First-principles data

* extra sodium atom in organosilicate glass (SiCOH) with one methyl group per three Si, charge +1, mean over cells: r²SCAN (remark: the glass is a bond-switching model) Bader charge of Na (at the start of migration) 0.92 e, net spin moment (at the start of migration) 0 μB, distance from Na to its nearest atom (at the start of migration) 2.33 Å, strain energy of the glass (at the start of migration) 0.35 eV
* clean (0001) facet of α-phase Al2O3, ordered monolayer of the thiol C10H5F17S (R-SH → RS* + H*, R = 1H,1H,2H,2H-perfluorodecyl, H* on a surface anion), 2.56 molecules per nm², 1 per cell: rev-vdW-DF2 (remark: this kind of calculation missed its lab check; such tilts were far too large) tilt of the tails from the surface normal 54 degrees
* HfO2:(Y,Ta) in the polar Pca2₁ phase, on 12.5% and 12.5% of cation sites respectively, stress-free, one quasi-random Hf24Y4Ta4O64 cell, single domain, axis 1 the long one and 3 along the polarization as counted from fluorite: HSE (remark: not checked against measurements) elastic constant C44 93 GPa, elastic constant C55 80 GPa, elastic constant C66 124 GPa
* Sr3Hg2 (space group P4/mbm), r2SCAN structure: r2SCAN + SOC + Boltzmann transport with a constant mean free path (remark: not checked against measurements; a lower, magnetic state may exist) transverse orbital magnetoresistance Δρ/ρ (averaged over three axes, with field times mean free path at 100 T nm) 3.6 %, transverse orbital magnetoresistance Δρ/ρ (averaged over three axes, with field times mean free path at 1000 T nm) 74 %, longitudinal orbital magnetoresistance Δρ/ρ (averaged over three axes, with field times mean free path at 100 T nm) 0.51 %, longitudinal orbital magnetoresistance Δρ/ρ (averaged over three axes, with field times mean free path at 1000 T nm) 8.7 %
* gas-phase dissociative ionization e⁻ + AlHPh → AlPh + H⁺ + 2 e⁻: ωB97M-V//ωB97X-D3(BJ) (remark: not checked against measurements) thermochemical threshold energy at 0 K 15.29 eV
* O interstitial in amorphous In-Ga-Zn-O (In:Ga:Zn = 3:1:1), at a site where it rests at charge 0 as a peroxide ion, with O bonded to In at 2.11 Å, In at 2.11 Å, and O bonded to Zn at 2.06 Å, In at 2.15 Å, Fermi level at the conduction band minimum, against ½O2: HSE (remark: a learned potential made the glass; not checked against measurements, and a related check on crystals missed; a single hole may be bound too weakly; one site in one model; a lower form of another sort isn't counted) formation energy (charge -1) 0.65 eV
* gas-phase ion-pair formation e⁻ + GeMe3(NC4H8) → GeMe2(NC4H8)⁺ + CH3⁻ + e⁻, ligand: pyrrolidino: r2SCAN-D4//ωB97X-D3(BJ) (remark: not checked against measurements) thermochemical threshold energy at 0 K 8.76 eV
* splitting of SiF3N(CH3)2* into N(CH3)2* + SiF3* on the mixed cobalt/silicon-terminated CoSi(100) surface: harmonic transition-state theory on r2SCAN+rVV10//rev-vdW-DF2 (remark: the same calculation in rev-vdW-DF2 missed its lab check on barriers; a lower minimum than the products' lies just after the saddle; the saddle is mainly another motion than the bond's breaking; the slab's lower magnetic state isn't used) log10 of the backward rate constant in s⁻¹ (300 °C, per site at unit coverages) 1.6